Task: estimate the GGA-PBEsol result for HfZrGeSiO8 (I-4).
Answer: elastic constant C33 337.4 GPa and elastic constant C44 79.62 GPa

Task: estimate the GGA-PBE result for Y2Al5In (I4/mmm).
Answer: elastic constant C33 146.2 GPa, elastic constant C44 54.29 GPa, Hill-averaged Poisson ratio 0.188, polycrystalline longitudinal elastic wave velocity vl 5.758 km/s, transverse elastic wave velocity in the polycrystal 3.569 km/s and ΘD (elastic) 429.6 K

Task: estimate the PBE+D3(BJ) result for Ga4Se3S (P3m1).
Answer: elastic constant C33 35.66 GPa and elastic constant C44 10.65 GPa

Q: What does PW91 give for Ba3In2O5Cl2 (I4/mmm)?
A: The elastic constant C33 is 78.03 GPa, the elastic constant C44 is 22.71 GPa, the Hill-averaged Poisson ratio is 0.300, the polycrystalline longitudinal elastic wave velocity vl is 4.295 km/s, the transverse elastic wave velocity in the polycrystal is 2.295 km/s and the ΘD (elastic) is 282.6 K.

Task: estimate the GGA-PBEsol result for NbWCo6 (P-6m2).
Answer: elastic constant C33 546.2 GPa and elastic constant C44 128.1 GPa

Task: estimate the GGA-PBE result for wurtzite BeSe (P63mc).
Answer: elastic constant C33 173.0 GPa and elastic constant C44 44.01 GPa

Q: What does GGA-PBEsol give for theta-Ga2Cu (in the Al2Cu lattice)?
A: The elastic constant C33 is 120.2 GPa and the elastic constant C44 is 39.98 GPa.

Task: estimate the PBEsol+D3(BJ) result for wurtzite GaP (P63mc).
Answer: elastic constant C33 188.5 GPa, elastic constant C44 40.97 GPa, Hill-averaged Poisson ratio 0.252, calculated Vickers hardness (empirical relation) 7.732 GPa, polycrystalline longitudinal elastic wave velocity vl 6.077 km/s and transverse elastic wave velocity in the polycrystal 3.498 km/s
Experiment gives GaP (F-43m) a Poisson's ratio of 0.31 (single crystal), a Knoop hardness of 9.5 GPa, a longitudinal speed of sound of 6.33 km/s and a transverse speed of sound of 3.75 km/s.

Task: estimate the GGA-PBEsol result for In3P2As (I-4m2).
Answer: elastic constant C33 88.62 GPa, elastic constant C44 40.35 GPa, Hill-averaged Poisson ratio 0.292, calculated Vickers hardness (empirical relation) 4.582 GPa, polycrystalline longitudinal elastic wave velocity vl 4.515 km/s and transverse elastic wave velocity in the polycrystal 2.448 km/s

Task: estimate the r²SCAN result for ilmenite-type zinc metagermanate (R-3).
Answer: elastic constant C33 282.3 GPa and elastic constant C44 30.45 GPa

Task: estimate the GGA-PBEsol result for InAlP2 (P-4m2).
Answer: elastic constant C33 107.2 GPa, elastic constant C44 49.60 GPa, Hill-averaged Poisson ratio 0.287, calculated Vickers hardness (empirical relation) 5.736 GPa, polycrystalline longitudinal elastic wave velocity vl 5.847 km/s and transverse elastic wave velocity in the polycrystal 3.196 km/s

Q: What does GGA-PBE give for ZnPtF6 (R-3) (in the NiPtF6 lattice)?
A: The elastic constant C33 is 87.30 GPa and the elastic constant C44 is 39.94 GPa.

Task: estimate the GGA-PBE result for wurtzite cadmium telluride.
Answer: elastic constant C33 62.24 GPa, elastic constant C44 10.86 GPa, Hill-averaged Poisson ratio 0.339, polycrystalline longitudinal elastic wave velocity vl 3.108 km/s, transverse elastic wave velocity in the polycrystal 1.535 km/s and ΘD (elastic) 154.5 K
Experiment gives CdTe (F-43m) a Poisson's ratio of 0.4. Experiment gives CdTe (cubic, F-43m) a Debye temperature of 160 K. Experiment gives CdTe (zincblende, F-43m) a longitudinal speed of sound of 3.4 km/s (300 K) and a transverse speed of sound of 1.7 km/s (300 K).

Task: estimate the GGA-PBE result for CaZnO2 (P3m1) (0.5 GPa).
Answer: elastic constant C33 118.5 GPa, elastic constant C44 20.95 GPa, Hill-averaged Poisson ratio 0.384, polycrystalline longitudinal elastic wave velocity vl 5.694 km/s, transverse elastic wave velocity in the polycrystal 2.473 km/s and ΘD (elastic) 336.8 K

Q: What does GGA-PBE give for Mo2Al3 (I4/mmm)?
A: The elastic constant C33 is 252.2 GPa, the elastic constant C44 is 93.27 GPa, the ħω_p (directional average) is 4.182 eV, the in-plane Drude plasma frequency is 4.389 eV, the c-axis Drude plasma frequency is 3.734 eV and the orientationally averaged ρλ figure of merit is 12.79 10⁻¹⁶ Ω m².

Task: estimate the GGA-PBE result for MgCd3Te4 (P3m1).
Answer: elastic constant C33 60.41 GPa and elastic constant C44 10.72 GPa

Task: estimate the GGA-PBE result for wurtzite aluminum nitride.
Answer: elastic constant C33 355.4 GPa, elastic constant C44 112.2 GPa, Hill-averaged Poisson ratio 0.241, calculated Vickers hardness (empirical relation) 18.34 GPa, polycrystalline longitudinal elastic wave velocity vl 10.55 km/s and transverse elastic wave velocity in the polycrystal 6.159 km/s
Measurements on AlN (P63mc) find a C33 of 395 GPa (hexagonal, single crystal, 298 K), a C44 of 125 GPa (wurtzite, 298 K), a Poisson's ratio of 0.25 (ceramic, 298 K), a Vickers hardness of 1230 kgf/mm² (wurtzite), a longitudinal speed of sound of 10500 m/s (ceramic) and a transverse speed of sound of 6.28 km/s (ceramic).

Task: estimate the GGA-PBE result for Li6CSe (P-6m2).
Answer: elastic constant C33 87.34 GPa, elastic constant C44 17.25 GPa, Hill-averaged Poisson ratio 0.269, polycrystalline longitudinal elastic wave velocity vl 5.506 km/s, transverse elastic wave velocity in the polycrystal 3.094 km/s and ΘD (elastic) 427.4 K

Q: What does rev-vdW-DF2 give for 2H-tungsten ditelluride (P63/mmc)?
A: The elastic constant C33 is 41.32 GPa, the elastic constant C44 is 17.92 GPa and the Hill-averaged Poisson ratio is 0.179.

Q: What does LDA give for Cu2ClBr (R-3m)?
A: The elastic constant C33 is 98.07 GPa, the elastic constant C44 is 15.31 GPa, the Hill-averaged Poisson ratio is 0.412, the polycrystalline longitudinal elastic wave velocity vl is 4.060 km/s, the transverse elastic wave velocity in the polycrystal is 1.571 km/s and the ΘD (elastic) is 209.6 K.

Q: What does GGA-PBEsol give for MgZn5Se3Te3 (P3m1) (in the CdZn5Se3Te3 lattice)?
A: The elastic constant C33 is 102.5 GPa, the elastic constant C44 is 15.68 GPa, the Hill-averaged Poisson ratio is 0.319, the polycrystalline longitudinal elastic wave velocity vl is 3.903 km/s, the transverse elastic wave velocity in the polycrystal is 2.013 km/s and the ΘD (elastic) is 226.4 K.

Q: What does GGA-PBE give for AlSc2N3 (I4/mmm)?
A: The elastic constant C33 is 370.5 GPa, the elastic constant C44 is 177.3 GPa, the Hill-averaged Poisson ratio is 0.195, the polycrystalline longitudinal elastic wave velocity vl is 9.957 km/s, the transverse elastic wave velocity in the polycrystal is 6.127 km/s and the ΘD (elastic) is 914.2 K.

Q: What does GFN1-xTB (tight binding) give for WSSe (P-3m1)?
A: The elastic constant C33 is 65.89 GPa, the elastic constant C44 is 13.04 GPa and the Hill-averaged Poisson ratio is 0.238.

Task: estimate the WC result for Ruddlesden-Popper strontium orthotitanate.
Answer: elastic constant C33 251.5 GPa and elastic constant C44 73.03 GPa